According to Boltzmann equation in the hybrid HSE06, Ag2HgSiTe2Se2 (C2) (temperature: 300) has a mean lattice thermal conductivity at 300 K by the Boltzmann equation in HSE06 of 0.499 W/(m K), a lattice thermal conductivity in its worst direction at 300 K by the Boltzmann equation in HSE06 of 0.44 W/(m K), a ratio of the best direction's lattice thermal conductivity to the worst's at 300 K by the Boltzmann equation in HSE06 of 1.20, a mean width of the phonons, as a share of their frequency, at 300 K by the Boltzmann equation in HSE06 of 7.49 % and a share of the lattice thermal conductivity that is tunnelling between modes at 300 K by the Boltzmann equation in HSE06 of 21.27 %.
According to Boltzmann equation in the hybrid HSE06, SrGa4O7 (No. 15) (temperature: 300) has a mean lattice thermal conductivity at 300 K by the Boltzmann equation in HSE06 of 5.39 W/(m K), a lattice thermal conductivity in its worst direction at 300 K by the Boltzmann equation in HSE06 of 4.38 W/(m K), a ratio of the best direction's lattice thermal conductivity to the worst's at 300 K by the Boltzmann equation in HSE06 of 1.59, a mean width of the phonons, as a share of their frequency, at 300 K by the Boltzmann equation in HSE06 of 1.53 % and a share of the lattice thermal conductivity that is tunnelling between modes at 300 K by the Boltzmann equation in HSE06 of 7.70 %.
At the Boltzmann equation in the hybrid HSE06 level, Tm2O2(CN2) (No. 164) (temperature: 300) shows a mean lattice thermal conductivity at 300 K by the Boltzmann equation in HSE06 of 8.26 W/(m K), a lattice thermal conductivity in its worst direction at 300 K by the Boltzmann equation in HSE06 of 6.38 W/(m K), a ratio of the best direction's lattice thermal conductivity to the worst's at 300 K by the Boltzmann equation in HSE06 of 1.44, a mean width of the phonons, as a share of their frequency, at 300 K by the Boltzmann equation in HSE06 of 1.90 % and a share of the lattice thermal conductivity that is tunnelling between modes at 300 K by the Boltzmann equation in HSE06 of 2.79 %.
At the Boltzmann equation in the hybrid HSE06+D3 level, MgSb2Se4 (No. 12) (temperature: 300) shows a mean lattice thermal conductivity at 300 K by the Boltzmann equation in HSE06 of 1.88 W/(m K), a lattice thermal conductivity in its worst direction at 300 K by the Boltzmann equation in HSE06 of 0.82 W/(m K), a ratio of the best direction's lattice thermal conductivity to the worst's at 300 K by the Boltzmann equation in HSE06 of 4.01, a mean width of the phonons, as a share of their frequency, at 300 K by the Boltzmann equation in HSE06 of 2.68 % and a share of the lattice thermal conductivity that is tunnelling between modes at 300 K by the Boltzmann equation in HSE06 of 9.53 %.
At the Boltzmann equation in the hybrid HSE06 level, Sc6WO12 (R-3) (temperature: 300) shows a mean lattice thermal conductivity at 300 K by the Boltzmann equation in HSE06 of 5.80 W/(m K), a lattice thermal conductivity in its worst direction at 300 K by the Boltzmann equation in HSE06 of 5.30 W/(m K), a ratio of the best direction's lattice thermal conductivity to the worst's at 300 K by the Boltzmann equation in HSE06 of 1.29, a mean width of the phonons, as a share of their frequency, at 300 K by the Boltzmann equation in HSE06 of 2.80 % and a share of the lattice thermal conductivity that is tunnelling between modes at 300 K by the Boltzmann equation in HSE06 of 14.00 %.
At the Boltzmann equation in the hybrid HSE06 level, AgCuHgGeTe4 (No. 82) (temperature: 300) shows a mean lattice thermal conductivity at 300 K by the Boltzmann equation in HSE06 of 1.51 W/(m K), a lattice thermal conductivity in its worst direction at 300 K by the Boltzmann equation in HSE06 of 1.47 W/(m K), a ratio of the best direction's lattice thermal conductivity to the worst's at 300 K by the Boltzmann equation in HSE06 of 1.05, a mean width of the phonons, as a share of their frequency, at 300 K by the Boltzmann equation in HSE06 of 4.20 % and a share of the lattice thermal conductivity that is tunnelling between modes at 300 K by the Boltzmann equation in HSE06 of 5.00 %.
At the Boltzmann equation in the hybrid HSE06 level, forsterite (Mg2SiO4) (Pnma) (temperature: 300) shows a mean lattice thermal conductivity at 300 K by the Boltzmann equation in HSE06 of 9.47 W/(m K), a lattice thermal conductivity in its worst direction at 300 K by the Boltzmann equation in HSE06 of 5.60 W/(m K), a ratio of the best direction's lattice thermal conductivity to the worst's at 300 K by the Boltzmann equation in HSE06 of 2.17, a mean width of the phonons, as a share of their frequency, at 300 K by the Boltzmann equation in HSE06 of 1.36 % and a share of the lattice thermal conductivity that is tunnelling between modes at 300 K by the Boltzmann equation in HSE06 of 5.66 %. Measurements on Mg2SiO4 (Pnma) find a thermal conductivity of 3.3 W/(m K) (forsterite, ceramic).
According to Boltzmann equation in the hybrid HSE06, Cu2ZnSiTeS3 (No. 8) (temperature: 300) has a mean lattice thermal conductivity at 300 K by the Boltzmann equation in HSE06 of 4.70 W/(m K), a lattice thermal conductivity in its worst direction at 300 K by the Boltzmann equation in HSE06 of 4.27 W/(m K), a ratio of the best direction's lattice thermal conductivity to the worst's at 300 K by the Boltzmann equation in HSE06 of 1.24, a mean width of the phonons, as a share of their frequency, at 300 K by the Boltzmann equation in HSE06 of 3.15 % and a share of the lattice thermal conductivity that is tunnelling between modes at 300 K by the Boltzmann equation in HSE06 of 2.10 %.
According to Boltzmann equation in the hybrid HSE06, TaVO4 (I41md) (temperature: 300) (remark: without scattering by spins) has a mean lattice thermal conductivity at 300 K by the Boltzmann equation in HSE06 of 12.56 W/(m K), a lattice thermal conductivity in its worst direction at 300 K by the Boltzmann equation in HSE06 of 12.23 W/(m K) and a ratio of the best direction's lattice thermal conductivity to the worst's at 300 K by the Boltzmann equation in HSE06 of 1.04.
At the Boltzmann equation in the hybrid HSE06 level, Tb3AlS6 (No. 36) (temperature: 300) shows a mean lattice thermal conductivity at 300 K by the Boltzmann equation in HSE06 of 3.05 W/(m K), a lattice thermal conductivity in its worst direction at 300 K by the Boltzmann equation in HSE06 of 2.38 W/(m K), a ratio of the best direction's lattice thermal conductivity to the worst's at 300 K by the Boltzmann equation in HSE06 of 1.49, a mean width of the phonons, as a share of their frequency, at 300 K by the Boltzmann equation in HSE06 of 1.77 % and a share of the lattice thermal conductivity that is tunnelling between modes at 300 K by the Boltzmann equation in HSE06 of 5.98 %.
According to Boltzmann equation in the hybrid HSE06, LiNbO3-type MnTiO3 (temperature: 300) (remark: without scattering by spins) has a mean lattice thermal conductivity at 300 K by the Boltzmann equation in HSE06 of 6.63 W/(m K), a lattice thermal conductivity in its worst direction at 300 K by the Boltzmann equation in HSE06 of 6.44 W/(m K) and a ratio of the best direction's lattice thermal conductivity to the worst's at 300 K by the Boltzmann equation in HSE06 of 1.04.
At the Boltzmann equation in the hybrid HSE06 level, SrPt3O6 (Cmmm) (temperature: 300) shows a mean lattice thermal conductivity at 300 K by the Boltzmann equation in HSE06 of 50.47 W/(m K), a lattice thermal conductivity in its worst direction at 300 K by the Boltzmann equation in HSE06 of 45.61 W/(m K), a ratio of the best direction's lattice thermal conductivity to the worst's at 300 K by the Boltzmann equation in HSE06 of 1.28, a mean width of the phonons, as a share of their frequency, at 300 K by the Boltzmann equation in HSE06 of 0.42 % and a share of the lattice thermal conductivity that is tunnelling between modes at 300 K by the Boltzmann equation in HSE06 of 0.30 %.
At the Boltzmann equation in the hybrid HSE06 level, ilmenite-type CaSnO3 (temperature: 300) shows a mean lattice thermal conductivity at 300 K by the Boltzmann equation in HSE06 of 11.92 W/(m K), a lattice thermal conductivity in its worst direction at 300 K by the Boltzmann equation in HSE06 of 9.13 W/(m K), a ratio of the best direction's lattice thermal conductivity to the worst's at 300 K by the Boltzmann equation in HSE06 of 1.46, a mean width of the phonons, as a share of their frequency, at 300 K by the Boltzmann equation in HSE06 of 1.49 % and a share of the lattice thermal conductivity that is tunnelling between modes at 300 K by the Boltzmann equation in HSE06 of 2.40 %. Experiment gives CaSnO3 (Pnma) a thermal conductivity of 0.0327 W/(cm K) (ceramic, 318.7 K, sample density 5.08 g/cm3, water absorption 0.57%, longitudinal heat flow).
According to Boltzmann equation in the hybrid HSE06, Ca2SnO4 (No. 55) (temperature: 300) has a mean lattice thermal conductivity at 300 K by the Boltzmann equation in HSE06 of 10.68 W/(m K), a lattice thermal conductivity in its worst direction at 300 K by the Boltzmann equation in HSE06 of 7.95 W/(m K), a ratio of the best direction's lattice thermal conductivity to the worst's at 300 K by the Boltzmann equation in HSE06 of 2.00, a mean width of the phonons, as a share of their frequency, at 300 K by the Boltzmann equation in HSE06 of 1.57 % and a share of the lattice thermal conductivity that is tunnelling between modes at 300 K by the Boltzmann equation in HSE06 of 3.75 %.
At the Boltzmann equation in the hybrid HSE06 level, Zn2TaN3 (No. 36) (temperature: 300) shows a mean lattice thermal conductivity at 300 K by the Boltzmann equation in HSE06 of 21.86 W/(m K), a lattice thermal conductivity in its worst direction at 300 K by the Boltzmann equation in HSE06 of 20.47 W/(m K), a ratio of the best direction's lattice thermal conductivity to the worst's at 300 K by the Boltzmann equation in HSE06 of 1.17, a mean width of the phonons, as a share of their frequency, at 300 K by the Boltzmann equation in HSE06 of 0.98 % and a share of the lattice thermal conductivity that is tunnelling between modes at 300 K by the Boltzmann equation in HSE06 of 0.87 %.
At the Boltzmann equation in the hybrid HSE06 level, Sr2CuGaO3S (No. 129) (temperature: 300) shows a mean lattice thermal conductivity at 300 K by the Boltzmann equation in HSE06 of 3.16 W/(m K), a lattice thermal conductivity in its worst direction at 300 K by the Boltzmann equation in HSE06 of 1.69 W/(m K), a ratio of the best direction's lattice thermal conductivity to the worst's at 300 K by the Boltzmann equation in HSE06 of 2.31, a mean width of the phonons, as a share of their frequency, at 300 K by the Boltzmann equation in HSE06 of 4.10 % and a share of the lattice thermal conductivity that is tunnelling between modes at 300 K by the Boltzmann equation in HSE06 of 12.01 %.